Simulation summary

LiAuSn2 [P-3m1], (10-10) surface, 11.3 Å slab by PET-OMat-S (machine-learned potential) → surface formation energy 0.51 J/m^2
Mg6S4TeSe [P3] by GGA-PBEsol → V/N 24.6 Å^3/atom
TiSi [Cmmm], (010) surface, 12.3 Å film by GGA-PBEsol → vacuum work function 3.64 eV
NbWS2Se2 [P-6m2], Cl_S center, on 1 of 8 sublattice sites by PBE+D3(BJ) → unit-cell parameter a 3.275 Å, c 12.30 Å, average distance from the dopant site to its 3 nearest neighbors 2.505 Å, relative variation of the volume per atom -0.648 %
RbSrCO3F, (11-20) slab, ~8 Å thick, outermost O replaced by Se by LAK → electron affinity 2.22 eV
In2Ga3AlP6 [Cm] by MACE-MPA-0 (machine-learned potential) → V/N 22.7 Å^3/atom
orthorhombic CrAs, (100) surface, 11.2 Å slab by r²SCAN (remark: doubtful: the cells may differ in a second way, such as a distortion that only some of them made, so their differences needn't come from the stated change) → net spin moment 1.48 Bohr magnetons per atom
Ge-I, In_Ge center, on 1 of 32 sublattice sites by SevenNet-l3i5 (machine-learned potential) → energy of substitution 0.45 eV
Mg3ZnO4 [C2/m] by GGA-PBEsol → minimum nearest-neighbour distance 2.096 Å
Li4NH [I4_1/a], (110) surface, 6.8 Å slab by RPBE → surface formation energy 0.81 J/m^2
PtNiGe2 [P21/c] by GGA-PBEsol → heat of formation -0.43 eV/atom
ZrCu2Cd [Fm-3m] by SevenNet-0 (machine-learned potential) → heat of formation -0.13 eV/atom